{"formula": "cesium bromide CsBr3", "sg": "Pnma", "case": "(010) surface plane, 6.5 Å thick film", "xc": "HISS+SOC", "ionization energy [eV]": 7.2}
{"formula": "indium aluminum gallium antimonide InAl2Ga2Sb5", "sg": "Imm2", "xc": "r2SCAN+D4", "remark": "doubtful: it includes the strain energy of another functional's geometry", "formation energy [eV per atom]": -0.2}